DFT results

compound, symmetry, system, method, remark, result
WC-type RuB, -, "N-on-B substitution (N(B)), x_N = 12.5%", WC, -, density of states N(E) averaged over approximately EF ± 0.4 eV 0.336 states/eV per atom
Y4CoCu3 intermetallic, Pmm2, "Ni-on-Co substitution (Ni(Co)), 1 out of 4", vdW-DF3-opt1, -, density of states N(E) averaged over approximately EF ± 0.4 eV 0.820 states/eV per atom
Nb2WVS8, Pmm2, "neutral S vacancy (site 1 of 4), 24-atom cell", DFT (LDA), -, density of states N(E) averaged over approximately EF ± 0.4 eV 0.565 states/eV per atom
tungsten carbide (W2C), Pbcn, -, DFT-PBEsol, -, density of states N(E) averaged over approximately EF ± 0.4 eV 0.477 states/eV per atom
AlB2-type MnB2, -, "Cu-on-Mn substitution (Cu(Mn)), 1 out of 8", DFT (LDA), -, density of states N(E) averaged over approximately EF ± 0.4 eV 0.361 states/eV per atom; spin polarization near EF 20.72 %; net spin magnetic moment per cell 3.501 μB; maximum local spin moment 2.414 μB
Sc4Sb3Se, Cmmm, -, DFT-PBEsol, -, density of states N(E) averaged over approximately EF ± 0.4 eV 0.350 states/eV per atom
Hf3S4Te2, P3m1, "neutral Hf vacancy (site 1 of 3), 36-atom cell", HSE06+D3(BJ), "doubtful: the cell, or its vacuum, may be too small for this result", density of states N(E) averaged over approximately EF ± 0.4 eV 0.095 states/eV per atom
palladium indium oxide (Pd2InO4), C2/c, -, DFT-r2SCAN, -, density of states N(E) averaged over approximately EF ± 0.4 eV 0.305 states/eV per atom
Mo2AsP2, Cm, -, DFT-HSE06, -, density of states N(E) averaged over approximately EF ± 0.4 eV 0.287 states/eV per atom; ΔE_mix vs. C2/m Mo2P3 and C2/m Mo2As3 9.207 meV/atom
Ta4NbMo2C7, Cm, -, GAM, -, density of states N(E) averaged over approximately EF ± 0.4 eV 0.411 states/eV per atom
Ru3Rh, P63/mmc, "Cu substituting for Ru, 1 in 18", vdW-DF2, -, density of states N(E) averaged over approximately EF ± 0.4 eV 0.982 states/eV per atom
Rh4Zn3Sb, I4/mmm, -, MS1, -, density of states N(E) averaged over approximately EF ± 0.4 eV 0.256 states/eV per atom
Cr8B3C, P422, -, TPSS, -, density of states N(E) averaged over approximately EF ± 0.4 eV 0.829 states/eV per atom
barium niobium oxide (BaNb7O9), P4/mmm, "Na-on-Nb substitution (Na(Nb)) (site 1 of 3), 1 out of 14", DFT-r2SCAN, -, density of states N(E) averaged over approximately EF ± 0.4 eV 0.206 states/eV per atom
tungsten aluminum oxide (WAlO4), Cmmm, "Sb-on-W substitution (Sb(W)), 1 out of 4", MS1, "doubtful: the average over energy may be far from the value at the Fermi level itself, and can even change the other way", density of states N(E) averaged over approximately EF ± 0.4 eV 0.223 states/eV per atom
Ni2CuAl intermetallic, I-4m2, "Au-on-Ni substitution (Au(Ni)) (site 1 of 2), 1 out of 16", AM05, -, density of states N(E) averaged over approximately EF ± 0.4 eV 0.694 states/eV per atom
V3PdCu intermetallic, I4mm, "neutral Cu-site vacancy (v(Cu)), periodic cell with 25 atoms", LDA (VWN), -, density of states N(E) averaged over approximately EF ± 0.4 eV 0.967 states/eV per atom
manganese germanide (Mn2Ge), P63/mmc, -, HSE03, -, density of states N(E) averaged over approximately EF ± 0.4 eV 0.604 states/eV per atom; spin polarization near EF -52.56 %; maximum local spin moment 4.237 μB
Mn2Pt3Ni5 intermetallic, P4/mmm, "Pd-on-Ni substitution (Pd(Ni)) (site 2 of 3), x_Pd = 20%", MS-B86bl, -, density of states N(E) averaged over approximately EF ± 0.4 eV 0.867 states/eV per atom; spin polarization near EF -20.76 %; net spin magnetic moment per cell 11.71 μB; maximum local spin moment 3.762 μB
ordered Hf0.75Zr0.25S1.75Te0.25, P3m1, -, HSE06+D3(BJ), doubtful, density of states N(E) averaged over approximately EF ± 0.4 eV 0.128 states/eV per atom
VIn31 intermetallic, I4/mmm, -, N12, -, density of states N(E) averaged over approximately EF ± 0.4 eV 0.510 states/eV per atom; spin polarization near EF 6.50 %; maximum local spin moment 2.283 μB
silver palladium indium antimonide (AgPd5InSb), I4mm, -, DFT-PBEsol, -, density of states N(E) averaged over approximately EF ± 0.4 eV 0.441 states/eV per atom; maximum zone-centre phonon frequency ω_max of the modelled cell 180.9 cm^-1
yttrium iridium rhodium germanide (Y2IrRh3Ge4), C222, "Si-on-Ge substitution (Si(Ge)) (next to 1 Ge and 4 Rh), 1 out of 12", HSE12s, -, density of states N(E) averaged over approximately EF ± 0.4 eV 0.312 states/eV per atom
V2HfTa2C5, R3m, "B substituting for C (next to 3 Hf and 3 Ta), 1 in 20", DFT-HSE06, -, density of states N(E) averaged over approximately EF ± 0.4 eV 0.230 states/eV per atom
Hf2Co7NiGa6 intermetallic, Fmm2, -, DFT-r2SCAN, -, density of states N(E) averaged over approximately EF ± 0.4 eV 0.630 states/eV per atom; ΔE_mix vs. P4/mmm HfCo4Ga3 and P4/mmm HfNi4Ga3 6.789 meV/atom
L12 NbRh3, -, "Si-on-Rh substitution (Si(Rh)), x_Si = 8.33%", WC, -, density of states N(E) averaged over approximately EF ± 0.4 eV 0.475 states/eV per atom
AgAl intermetallic, P3m1, "Au-on-Ag substitution (Au(Ag)) (site 3 of 3), x_Au = 8.33%", DFT-r2SCAN, -, density of states N(E) averaged over approximately EF ± 0.4 eV 0.266 states/eV per atom
AlGaS2Te, Cm, -, DFT-PBEsol, -, density of states N(E) averaged over approximately EF ± 0.4 eV 0.140 states/eV per atom
Ta6Ga5 intermetallic, P63/mmc, -, DFT-r2SCAN, -, density of states N(E) averaged over approximately EF ± 0.4 eV 0.388 states/eV per atom
Y5SbBi4, Immm, -, DFT-PBEsol, -, density of states N(E) averaged over approximately EF ± 0.4 eV 0.182 states/eV per atom
Y4SbBi3, P2/c, "neutral Sb vacancy, 32-atom cell", DFT-r2SCAN, "doubtful: the average over energy may be far from the value at the Fermi level itself, and can even change the other way", density of states N(E) averaged over approximately EF ± 0.4 eV 0.207 states/eV per atom
Cr3W3Pt2 intermetallic, R32, -, DFT (LDA), -, density of states N(E) averaged over approximately EF ± 0.4 eV 1.107 states/eV per atom; spin polarization near EF -8.33 %; maximum local spin moment 0.587 μB